Relaxed structures from a DFT study of these cases:
- (tert-butylimido)tris(dimethylamido)tantalum adsorbed on a full inhibitor layer of aniline (bound by aniline → C6H6N* + ½ H2; 2.6 per nm²) on bare Mo(110)
- the reaction [C6H5N]H* + Ta(NtBu)(NMe2)3 → [C6H5N]Ta(NtBu)(NMe2)2* + HNMe2 (Ta(NtBu)(NMe2)3 = (tert-butylimido)tris(dimethylamido)tantalum) at a full inhibitor layer of aniline (bound by aniline → C6H6N* + ½ H2; 2.6 per nm²) on bare Mo(110)
- the reaction Ta(NtBu)(NMe2)3 → C10H26N4Ta* + H* (by C-H scission; Ta(NtBu)(NMe2)3 = (tert-butylimido)tris(dimethylamido)tantalum) at a full inhibitor layer of aniline (bound by aniline → C6H6N* + ½ H2; 2.6 per nm²) on bare Mo(110)
- the reaction Ta(NtBu)(NMe2)3 → Ta(NtBu)(NMe2)2* + NMe2* (Ta(NtBu)(NMe2)3 = (tert-butylimido)tris(dimethylamido)tantalum) at a full inhibitor layer of aniline (bound by aniline → C6H6N* + ½ H2; 2.6 per nm²) on bare Mo(110)
- (tert-butylimido)tris(dimethylamido)tantalum adsorbed on a full inhibitor layer of aniline (bound by aniline → C6H6N* + ½ H2; 2.6 per nm²), less one molecule per cell, on bare Mo(110)
- the reaction Ta(NtBu)(NMe2)3 → Ta(NtBu)(NMe2)2* + NMe2* (Ta(NtBu)(NMe2)3 = (tert-butylimido)tris(dimethylamido)tantalum) at a full inhibitor layer of aniline (bound by aniline → C6H6N* + ½ H2; 2.6 per nm²), less one molecule per cell, on bare Mo(110)

They can include metastable forms and reference structures, such as a clean host or a free molecule. Learned potentials proposed many of the starting structures, and made any amorphous part.

A slab (C28H45Mo88N7Ta), relaxed in r2SCAN+rVV10 with the first 44 atoms held:
169
Lattice="12.9631 0 0 -6.1003 11.8623 0 0 0 27.5" pbc="T T F"
Mo 6.482 0 6
Mo 9.15 0.539 6
Mo 11.819 1.078 6
Mo 1.525 1.618 6
Mo 4.194 2.157 6
Mo 6.863 2.696 6
Mo 9.532 3.235 6
Mo -0.762 3.774 6
Mo 1.906 4.314 6
Mo 4.575 4.853 6
Mo 7.244 5.392 6
Mo -3.05 5.931 6
Mo -0.381 6.47 6
Mo 2.288 7.01 6
Mo 4.957 7.549 6
Mo 7.625 8.088 6
Mo -2.669 8.627 6
Mo 0 9.166 6
Mo 2.669 9.706 6
Mo 5.338 10.245 6
Mo -4.957 10.784 6
Mo -2.288 11.323 6
Mo 0 0 8.223
Mo 2.669 0.539 8.223
Mo 5.338 1.078 8.223
Mo 8.007 1.618 8.223
Mo 10.676 2.157 8.223
Mo 0.381 2.696 8.223
Mo 3.05 3.235 8.223
Mo 5.719 3.774 8.223
Mo 8.388 4.314 8.223
Mo -1.906 4.853 8.223
Mo 0.763 5.392 8.223
Mo 3.431 5.931 8.223
Mo 6.1 6.47 8.223
Mo 8.769 7.01 8.223
Mo -1.525 7.549 8.223
Mo 1.144 8.088 8.223
Mo 3.813 8.627 8.223
Mo 6.482 9.166 8.223
Mo -3.813 9.706 8.223
Mo -1.144 10.245 8.223
Mo 1.525 10.784 8.223
Mo 4.194 11.323 8.223
Mo 11.821 1.053 10.441
Mo 1.538 1.567 10.406
Mo 6.881 2.702 10.435
Mo 4.578 4.863 10.424
Mo 9.886 5.948 10.435
Mo 4.943 7.538 10.389
Mo -0.001 9.188 10.438
Mo -4.944 10.759 10.444
Mo 6.483 0.044 10.463
Mo 9.173 0.541 10.519
Mo 4.193 2.167 10.464
Mo 9.551 3.23 10.456
Mo -0.777 3.804 10.461
Mo 1.907 4.305 10.471
Mo 7.224 5.397 10.46
Mo -0.373 6.473 10.494
Mo 2.283 6.996 10.46
Mo 7.606 8.08 10.461
Mo -2.676 8.612 10.462
Mo 2.646 9.726 10.476
Mo 5.327 10.237 10.478
Mo -2.263 11.324 10.47
Mo 0.49 2.666 12.503
Mo 2.675 0.545 12.572
Mo 3.014 3.278 12.57
Mo 5.631 3.786 12.611
Mo 8.456 4.313 12.599
Mo 3.396 5.958 12.611
Mo 6.167 6.497 12.618
Mo -1.586 7.553 12.564
Mo 3.918 8.556 12.626
Mo 6.509 9.146 12.594
Mo -3.861 9.651 12.579
Mo -1.13 10.274 12.559
Mo 1.525 10.786 12.614
Mo 5.338 1.081 12.684
Mo 8.011 1.707 12.728
Mo 10.783 2.117 12.712
Mo -1.829 4.858 12.66
Mo 8.787 6.945 12.654
Mo 1.103 8.14 12.688
Mo 6.86 11.803 12.677
Mo 4.138 11.338 12.759
Mo 0.756 5.506 12.858
N 7.425 5.783 14.296
N -0.637 4.566 14.433
N 2.681 10.627 14.404
C 7.1 4.385 14.501
C 0.96 1.127 14.61
C 0.818 2.59 14.648
C -0.532 3.139 14.561
C 2.587 9.209 14.595
C 8.177 3.424 14.724
C 3.75 7.026 14.696
C 11.469 0.855 14.803
C 6.521 1.582 14.802
C 11.277 2.296 14.844
C 5.452 2.564 14.785
C 5.744 3.974 14.784
C 2.471 6.316 14.808
C 3.82 8.485 14.787
C 12.799 0.273 14.871
H 1.947 0.742 14.912
C 7.89 2.023 14.938
C 1.249 7.118 14.868
C 1.328 8.56 14.862
H 9.097 3.828 15.133
H 7.814 6.211 15.143
H 4.608 6.523 15.129
H -4.151 9.141 15.078
H 10.679 0.251 15.247
H 6.285 0.598 15.198
H 4.488 2.266 15.187
H 1.582 3.185 15.151
H 5.05 4.662 15.245
H 0.511 9.154 15.249
H 2.427 11.174 15.225
H -0.942 5.036 15.289
H 4.619 8.961 15.346
H -1.686 9.112 15.298
H 10.464 2.699 15.433
H 2.484 5.401 15.397
H 0.388 6.693 15.37
H 6.84 11.195 15.389
H 8.575 1.444 15.548
C -4.207 9.157 16.188
C -1.823 9.144 16.396
H 7.831 8.658 16.478
H -4.251 10.212 16.493
H 6.142 6.212 16.656
H -1.808 10.201 16.701
N -3.064 8.5 16.775
H -0.964 8.647 16.862
H -1.055 3.532 17.18
H 7.156 3.885 17.166
H 0.517 5.365 17.27
H 10.198 3.816 17.585
C 6.026 6.345 17.733
C -1.739 4.071 17.848
N -1.541 5.509 17.76
H 6.055 7.415 17.949
C -0.146 5.844 18.005
H 5.046 5.958 18.027
N 8.42 6.105 17.984
Ta -2.952 6.926 17.972
H 0.025 6.922 17.95
C 7.058 4.11 18.229
C 7.157 5.62 18.473
H 6.097 3.722 18.577
H 7.856 3.591 18.766
H -1.543 3.706 18.868
H 0.174 5.508 19.003
H -2.852 9.752 19.271
N -2.545 7.734 19.75
C 7.047 5.903 19.977
C -2.714 9.117 20.146
H 7.158 6.973 20.167
H 6.079 5.576 20.368
H 7.835 5.375 20.517
H -2.238 5.825 20.581
H -1.834 9.476 20.698
H -3.586 9.246 20.804
C -2.353 6.866 20.897
H -1.45 7.148 21.456
H -3.205 6.914 21.591

A slab (C28H45Mo88N7Ta), relaxed in r2SCAN+rVV10 with the first 44 atoms held:
169
Lattice="12.9631 0 0 -6.1003 11.8623 0 0 0 27.5" pbc="T T F"
Mo 6.482 0 6
Mo 9.15 0.539 6
Mo 11.819 1.078 6
Mo 1.525 1.618 6
Mo 4.194 2.157 6
Mo 6.863 2.696 6
Mo 9.532 3.235 6
Mo -0.762 3.774 6
Mo 1.906 4.314 6
Mo 4.575 4.853 6
Mo 7.244 5.392 6
Mo -3.05 5.931 6
Mo -0.381 6.47 6
Mo 2.288 7.01 6
Mo 4.957 7.549 6
Mo 7.625 8.088 6
Mo -2.669 8.627 6
Mo 0 9.166 6
Mo 2.669 9.706 6
Mo 5.338 10.245 6
Mo -4.957 10.784 6
Mo -2.288 11.323 6
Mo 0 0 8.223
Mo 2.669 0.539 8.223
Mo 5.338 1.078 8.223
Mo 8.007 1.618 8.223
Mo 10.676 2.157 8.223
Mo 0.381 2.696 8.223
Mo 3.05 3.235 8.223
Mo 5.719 3.774 8.223
Mo 8.388 4.314 8.223
Mo -1.906 4.853 8.223
Mo 0.763 5.392 8.223
Mo 3.431 5.931 8.223
Mo 6.1 6.47 8.223
Mo 8.769 7.01 8.223
Mo -1.525 7.549 8.223
Mo 1.144 8.088 8.223
Mo 3.813 8.627 8.223
Mo 6.482 9.166 8.223
Mo -3.813 9.706 8.223
Mo -1.144 10.245 8.223
Mo 1.525 10.784 8.223
Mo 4.194 11.323 8.223
Mo 11.817 1.054 10.439
Mo 1.539 1.568 10.402
Mo 6.877 2.701 10.435
Mo -0.781 3.797 10.446
Mo 4.576 4.864 10.431
Mo 9.887 5.952 10.437
Mo 4.946 7.541 10.391
Mo -0.004 9.187 10.443
Mo -4.945 10.756 10.441
Mo 6.481 0.044 10.466
Mo 9.17 0.54 10.522
Mo 4.194 2.169 10.467
Mo 9.545 3.229 10.456
Mo 1.917 4.311 10.469
Mo 7.226 5.401 10.461
Mo -0.363 6.473 10.496
Mo 2.284 7.006 10.45
Mo 7.61 8.08 10.468
Mo -2.674 8.611 10.469
Mo 2.638 9.728 10.47
Mo 5.33 10.242 10.474
Mo -2.263 11.325 10.469
Mo 0.489 2.664 12.484
Mo 2.681 0.535 12.571
Mo 3.012 3.278 12.579
Mo 5.637 3.783 12.62
Mo 8.456 4.312 12.586
Mo -1.846 4.857 12.637
Mo 3.422 5.955 12.632
Mo 6.152 6.491 12.618
Mo -1.58 7.568 12.581
Mo 3.919 8.588 12.58
Mo 6.53 9.164 12.608
Mo -3.848 9.654 12.58
Mo -1.124 10.262 12.573
Mo 1.516 10.771 12.617
Mo 5.342 1.075 12.688
Mo 8.007 1.71 12.735
Mo 10.781 2.117 12.717
Mo 8.776 6.949 12.678
Mo 1.144 8.1 12.721
Mo 6.861 11.806 12.672
Mo 0.72 5.47 12.766
Mo 4.13 11.348 12.758
N 7.415 5.809 14.304
N -0.594 4.562 14.368
N 2.664 10.601 14.402
C -0.496 3.138 14.537
C 7.098 4.404 14.501
C 0.98 1.122 14.6
C 0.854 2.586 14.624
C 2.655 9.178 14.591
C 8.171 3.431 14.712
C 4.03 7.111 14.75
C 3.956 8.563 14.744
C 11.483 0.875 14.816
C 6.513 1.593 14.805
C 11.305 2.315 14.85
C 5.449 2.582 14.799
C 5.747 3.988 14.797
C 12.808 0.286 14.861
H 1.961 0.726 14.907
C 7.883 2.033 14.938
C 2.853 6.305 14.868
C 1.55 6.972 14.855
C 1.464 8.416 14.892
H 1.622 3.182 15.121
H 9.102 3.824 15.102
H 4.97 6.697 15.103
H 6.276 0.611 15.207
H 4.485 2.288 15.2
H 5.046 4.683 15.235
H -0.783 5.064 15.232
H 7.714 6.269 15.17
H 4.726 9.149 15.228
H 2.418 11.134 15.234
H 10.692 0.275 15.265
H 0.743 6.438 15.34
H 0.598 8.909 15.318
H 2.926 5.362 15.402
H 6.946 8.924 15.382
H 6.846 11.198 15.354
H 10.504 2.729 15.45
H -1.725 7.027 15.527
H 8.568 1.459 15.553
H -3.888 10.195 15.834
H 10.5 4.746 16.324
C 6.824 8.841 16.483
C -1.657 7.314 16.596
H -1.894 8.382 16.626
H 6.283 7.921 16.698
H 6.204 9.689 16.814
H -0.614 7.193 16.926
C -4.124 10.068 16.905
N 8.105 8.838 17.139
H 5.456 5.748 17.177
H -4.696 10.946 17.236
H 7.268 3.976 17.328
C -2.298 5.123 17.343
N -2.565 6.54 17.416
H -3.176 10.076 17.452
H -1.255 4.895 17.615
H 10.008 4.573 18.014
C 5.302 5.684 18.256
Ta 8.885 7.453 18.338
C 7.061 3.907 18.398
H 4.51 4.956 18.448
H 6.286 3.151 18.551
H 4.975 6.662 18.616
N 7.617 6.253 18.674
H 7.969 3.578 18.907
C 6.608 5.268 18.944
H -1.721 8.949 19.061
N -3.454 8.262 20.052
C -2.185 8.965 20.053
H -2.302 10.017 20.349
C 6.383 5.171 20.457
H 5.637 4.407 20.69
H -1.47 8.5 20.746
H 6.032 6.127 20.848
H 7.317 4.913 20.961
H 7.977 7.669 21.343
C -4.046 8.217 21.371
H -4.246 9.228 21.753
H -3.378 7.723 22.092

A slab (C28H45Mo88N7Ta), relaxed in r2SCAN+rVV10 with the first 44 atoms held:
169
Lattice="12.9631 0 0 -6.1003 11.8623 0 0 0 27.5" pbc="T T F"
Mo 6.482 0 6
Mo 9.15 0.539 6
Mo 11.819 1.078 6
Mo 1.525 1.618 6
Mo 4.194 2.157 6
Mo 6.863 2.696 6
Mo 9.532 3.235 6
Mo -0.762 3.774 6
Mo 1.906 4.314 6
Mo 4.575 4.853 6
Mo 7.244 5.392 6
Mo -3.05 5.931 6
Mo -0.381 6.47 6
Mo 2.288 7.01 6
Mo 4.957 7.549 6
Mo 7.625 8.088 6
Mo -2.669 8.627 6
Mo 0 9.166 6
Mo 2.669 9.706 6
Mo 5.338 10.245 6
Mo -4.957 10.784 6
Mo -2.288 11.323 6
Mo 0 0 8.223
Mo 2.669 0.539 8.223
Mo 5.338 1.078 8.223
Mo 8.007 1.618 8.223
Mo 10.676 2.157 8.223
Mo 0.381 2.696 8.223
Mo 3.05 3.235 8.223
Mo 5.719 3.774 8.223
Mo 8.388 4.314 8.223
Mo -1.906 4.853 8.223
Mo 0.763 5.392 8.223
Mo 3.431 5.931 8.223
Mo 6.1 6.47 8.223
Mo 8.769 7.01 8.223
Mo -1.525 7.549 8.223
Mo 1.144 8.088 8.223
Mo 3.813 8.627 8.223
Mo 6.482 9.166 8.223
Mo -3.813 9.706 8.223
Mo -1.144 10.245 8.223
Mo 1.525 10.784 8.223
Mo 4.194 11.323 8.223
Mo 11.819 1.053 10.435
Mo 1.541 1.566 10.399
Mo 6.872 2.704 10.426
Mo 9.541 3.226 10.444
Mo -0.786 3.796 10.442
Mo 4.579 4.861 10.427
Mo 9.887 5.946 10.425
Mo 2.29 7.008 10.433
Mo 4.959 7.551 10.389
Mo 6.467 0.026 10.467
Mo 9.165 0.547 10.506
Mo 4.188 2.171 10.456
Mo 1.914 4.312 10.466
Mo 7.223 5.396 10.451
Mo -0.359 6.468 10.489
Mo 7.624 8.102 10.498
Mo -2.661 8.623 10.475
Mo -0.006 9.184 10.456
Mo 2.64 9.737 10.459
Mo 5.325 10.244 10.466
Mo -4.95 10.745 10.464
Mo -2.283 11.3 10.501
Mo 2.647 0.581 12.546
Mo 0.478 2.675 12.475
Mo -1.56 7.512 12.541
Mo 3.935 8.589 12.546
Mo 5.332 1.109 12.649
Mo 3.007 3.29 12.58
Mo 5.63 3.776 12.623
Mo 8.45 4.305 12.578
Mo -1.85 4.828 12.618
Mo 3.42 5.946 12.617
Mo 6.145 6.484 12.615
Mo 1.544 10.766 12.589
Mo 6.846 11.809 12.646
Mo 8.001 1.699 12.721
Mo 10.763 2.115 12.713
Mo 8.751 6.931 12.668
Mo 1.191 8.108 12.689
Mo 6.578 9.145 12.699
Mo -1.197 10.278 12.685
Mo 4.14 11.361 12.745
Mo 0.736 5.479 12.754
Mo -3.834 9.588 12.802
N 7.412 5.778 14.267
N -0.595 4.615 14.366
N 2.724 10.608 14.38
C 0.969 1.176 14.495
C -0.487 3.193 14.526
C 7.096 4.381 14.492
H -0.871 7.933 14.478
C 0.865 2.642 14.599
C 2.722 9.184 14.559
N -2.342 9.525 14.583
H -0.683 10.931 14.553
C 8.172 3.415 14.698
C 4.049 7.089 14.7
C 4.012 8.546 14.699
C -0.171 0.348 14.793
H 1.958 0.771 14.78
C 11.469 0.941 14.812
C 6.516 1.576 14.799
C 11.31 2.38 14.849
C 5.448 2.563 14.794
C 5.745 3.972 14.799
C 7.886 2.018 14.922
C 2.857 6.307 14.852
C 1.567 7.001 14.85
H -2.577 7.453 14.905
C 1.52 8.447 14.867
H 4.982 6.656 15.046
C -1.819 8.224 15.014
H 1.645 3.205 15.115
H 9.102 3.799 15.091
H 7.746 6.278 15.097
H 4.827 9.101 15.149
H 4.484 2.269 15.197
H 5.049 4.669 15.243
H -0.819 5.106 15.229
C -1.58 10.597 15.19
H 2.489 11.133 15.222
H 6.817 11.23 15.234
H 10.691 0.346 15.284
H 6.301 0.615 15.252
H 2.918 5.366 15.39
H 0.754 6.493 15.359
H 0.707 8.97 15.355
H -2.181 11.487 15.371
H 8.575 1.441 15.531
H 10.525 2.81 15.461
H 10.002 5.467 15.778
Ta 8.196 9.178 16.007
H -1.508 8.237 16.065
H -1.093 10.282 16.119
N 8.704 7.605 16.683
H 1.048 0.349 16.845
H 7.441 5.171 16.782
C -2.728 5.687 16.823
N 6.366 9.227 16.812
H -1.804 6.268 16.854
H 6.095 7.138 16.869
H 4.62 10.387 17.019
H 6.117 11.324 17.095
H 4.647 8.082 17.227
N -3.823 10.511 17.18
H 2.706 0.71 17.316
H 10.415 4.745 17.349
C 5.734 8.033 17.362
C 5.663 10.377 17.367
C 1.868 0.013 17.472
C 9.086 6.457 17.49
C 7.909 5.489 17.712
H -2.303 9.212 17.841
C -2.756 10.164 18.102
H -1.972 10.935 18.09
H 8.276 4.592 18.216
H 7.15 5.944 18.347
H 5.937 7.954 18.439
H 1.561 0.108 18.524
H 5.643 10.309 18.463
H -2.478 7.468 18.832
C -3.418 6.92 18.881
H -3.127 10.098 19.135
H 8.789 7.564 19.334
H 9.696 6.052 19.526

A slab (C28H45Mo88N7Ta), relaxed in r2SCAN+rVV10 with the first 44 atoms held:
169
Lattice="12.9631 0 0 -6.1003 11.8623 0 0 0 27.5" pbc="T T F"
Mo 6.482 0 6
Mo 9.15 0.539 6
Mo 11.819 1.078 6
Mo 1.525 1.618 6
Mo 4.194 2.157 6
Mo 6.863 2.696 6
Mo 9.532 3.235 6
Mo -0.762 3.774 6
Mo 1.906 4.314 6
Mo 4.575 4.853 6
Mo 7.244 5.392 6
Mo -3.05 5.931 6
Mo -0.381 6.47 6
Mo 2.288 7.01 6
Mo 4.957 7.549 6
Mo 7.625 8.088 6
Mo -2.669 8.627 6
Mo 0 9.166 6
Mo 2.669 9.706 6
Mo 5.338 10.245 6
Mo -4.957 10.784 6
Mo -2.288 11.323 6
Mo 0 0 8.223
Mo 2.669 0.539 8.223
Mo 5.338 1.078 8.223
Mo 8.007 1.618 8.223
Mo 10.676 2.157 8.223
Mo 0.381 2.696 8.223
Mo 3.05 3.235 8.223
Mo 5.719 3.774 8.223
Mo 8.388 4.314 8.223
Mo -1.906 4.853 8.223
Mo 0.763 5.392 8.223
Mo 3.431 5.931 8.223
Mo 6.1 6.47 8.223
Mo 8.769 7.01 8.223
Mo -1.525 7.549 8.223
Mo 1.144 8.088 8.223
Mo 3.813 8.627 8.223
Mo 6.482 9.166 8.223
Mo -3.813 9.706 8.223
Mo -1.144 10.245 8.223
Mo 1.525 10.784 8.223
Mo 4.194 11.323 8.223
Mo 1.525 1.572 10.413
Mo 4.19 2.171 10.443
Mo 6.87 2.708 10.441
Mo 4.581 4.858 10.432
Mo 9.898 5.946 10.389
Mo 4.975 7.517 10.435
Mo -2.655 8.643 10.449
Mo 0.008 9.194 10.432
Mo -4.963 10.76 10.428
Mo 6.483 0.02 10.452
Mo 9.168 0.542 10.524
Mo 11.807 1.05 10.456
Mo 9.533 3.237 10.463
Mo -0.775 3.792 10.47
Mo 1.901 4.297 10.475
Mo 7.227 5.38 10.47
Mo -0.364 6.465 10.477
Mo 2.288 6.997 10.457
Mo 7.615 8.105 10.462
Mo 2.663 9.723 10.478
Mo 5.327 10.236 10.488
Mo -2.286 11.318 10.474
Mo 2.647 0.558 12.514
Mo 8.786 6.974 12.534
Mo -1.569 7.539 12.506
Mo 0.474 2.651 12.558
Mo 3.023 3.266 12.561
Mo 5.598 3.795 12.621
Mo 8.512 4.335 12.566
Mo -1.876 4.867 12.64
Mo 3.378 5.971 12.603
Mo 3.91 8.56 12.634
Mo 6.529 9.158 12.604
Mo 1.511 10.785 12.605
Mo 5.323 1.066 12.658
Mo 7.94 1.734 12.747
Mo 10.736 2.114 12.729
Mo 6.208 6.444 12.687
Mo 1.102 8.145 12.657
Mo -3.782 9.644 12.681
Mo -1.168 10.296 12.652
Mo 6.847 11.805 12.672
Mo 0.763 5.487 12.843
Mo 4.109 11.371 12.795
N -0.679 4.627 14.403
N -2.401 9.792 14.437
N 2.652 10.63 14.419
C -0.658 3.202 14.577
C 7.8 3.481 14.622
H -1.97 7.672 14.635
C 2.532 9.215 14.61
C 0.723 1.144 14.737
C 0.652 2.599 14.727
C 3.646 7.002 14.68
C 6.455 1.426 14.843
C 5.269 2.248 14.804
C 6.601 4.323 14.776
H 7.607 6.058 14.753
C 2.346 6.314 14.767
C 1.147 7.148 14.848
C 3.739 8.457 14.793
C 1.257 8.586 14.845
C 12.519 0.337 14.893
C 11.213 0.988 14.852
C 7.754 2.047 14.912
C 11.111 2.432 14.88
C 5.351 3.683 14.906
H 8.724 3.987 14.932
H -2.637 11.824 14.912
H 1.662 0.724 15.079
H 4.336 1.812 15.143
N 6.685 5.717 15.08
H 4.498 6.461 15.081
H 6.352 0.419 15.233
H 1.431 3.178 15.218
C -2.239 8.572 15.224
H 0.438 9.195 15.208
H 2.378 11.18 15.234
H 10.402 0.437 15.322
H 4.496 4.236 15.275
H -0.927 5.131 15.252
H 4.58 8.921 15.292
H 10.284 2.916 15.383
H 2.331 5.399 15.354
H 0.28 6.74 15.355
C -2.565 10.861 15.423
H 6.509 11.243 15.398
H 8.519 1.607 15.545
H -3.178 8.294 15.724
H -1.462 8.69 15.996
H -3.465 10.708 16.037
H -1.698 10.917 16.101
H 10.173 5.285 16.233
Ta 6.551 6.093 17.149
H 3.628 6.08 17.154
H 9.094 3.139 17.309
C -2.521 5.577 17.252
H -2.459 6.667 17.284
H 5.132 9.663 17.34
H 7.585 9.79 17.265
H 3.289 4.373 17.447
H -1.538 5.165 17.498
N 6.46 8.035 17.56
H 4.346 8.107 17.6
H 8.53 8.355 17.703
N 8.089 5.527 17.811
C 3.782 5.264 17.865
C 5.213 8.709 17.879
C 7.595 8.882 17.883
N 5.193 5.016 18.101
C 9.382 5.075 18.239
C 9.392 3.542 18.278
H 10.388 3.165 18.524
H 4.983 2.978 18.587
H 3.263 5.527 18.796
H 7.568 9.195 18.937
H 8.689 3.176 19.029
C 5.384 3.907 19.015
H 5.149 8.928 18.954
H 6.443 3.769 19.218
C 9.674 5.632 19.637
H -3.301 6.724 19.619
H 4.86 4.087 19.964
H -2.309 5.298 19.988
H 8.915 5.293 20.344
